With GW (G₀W₀@r2SCAN), we obtain for Na6Si2O7 (C2/m) a theoretical minimum direct energy gap of 5.135 eV.

Calculations on ScOF (Pmmn) with r2SCAN+D3(BJ) (remark: doubtful) yield an electron effective mass of 1.90 m_e.

Calculations on MgAuAg (I4mm) with DFT-PBEsol yield a formation energy per atom of -0.34 eV per atom.

Calculations on the Nb-Ru-Fe-In compound NbRuFeIn (F-43m) (+3% biaxial strain in the (001) plane, other dimensions held) with PBEsol+SOC yield a theoretical bandgap of 0.00 eV.

With B3PW91, we obtain for Li2BaSiO4 (I-42m) (+2% biaxial strain in the (100) plane) a photon energy at which the absorption coefficient reaches 10 μm⁻¹ of 7.808 eV, a 589 nm reflectivity of 6.515 %, a n at 589 nm of 1.685, a 589 nm extinction coefficient of 0.000, a n at 193 nm of 1.902 and a 193 nm extinction coefficient of 0.000.

With DFT-PBEsol, we obtain for NiAg (Pmma) a formation energy per atom of 0.27 eV per atom.

Calculations on C14H16N2O6 (P-1) (at 4 GPa) with r2SCAN+D3(BJ) yield a unit-cell edge length a of 3.801 Å, a lattice parameter b of 8.326 Å, a c of 8.913 Å, a D_calc of 1.851 g/cm3, an average nearest-neighbor distance ⟨dNN⟩ of 1.170 Å and a shortest H–X distance (X in the first shell) of 1.005 Å.

Calculations on Li5PS4Cl2 (Amm2) (-1.5% uniaxial strain along [010]) with DFT (LDA) yield an electron effective mass of 1.22 m_e.

With PET-OMat-S (machine-learned potential), we obtain for TlPbIBr2 (Cmc21) a bulk modulus of 15 GPa.

Calculations on ytterbium silver phosphide (YbAg2P2) (P-3m1) with DFT (r2SCAN) yield a bulk modulus of 83 GPa.

Calculations on TiZr3S4Se4 (P3m1) (+1% uniaxial strain along [1-100]) with r2SCAN+D3(BJ) yield a volume per atom of 23.3 Å^3/atom.

With DFT-PBEsol, we obtain for β-Co an elastic-constant Debye temperature TD of 533.0 K. Experimentally, Co (Fm-3m) has a Debye temperature of 410 K (cubic).

With hybrid DFT (HSE06), we obtain for Hg2Cd5S4Se3 (R3m) a formation energy per atom of -0.60 eV per atom.

Calculations on La5As4Bi (I4/mmm) with AM05 yield a density of states N(E) averaged over approximately EF ± 0.2 eV of 0.095 states/eV per atom.

With DFT (r2SCAN), we obtain for hexagonal Mn3Sn a density of states N(E) averaged over approximately EF ± 0.2 eV of 0.790 states/eV per atom, a spin polarization P close to the Fermi level of -52.90 %, a G_Hill of 54.52 GPa, an E_Hill of 124.7 GPa, an elastic constant C11 of 117.3 GPa and an elastic constant C12 of 21.03 GPa.

Calculations on yttrium copper oxide (Y3CuO6) (P-1) with DFT-PBEsol (remark: without LO-TO splitting) yield a top zone-centre optical mode of 632 cm-1.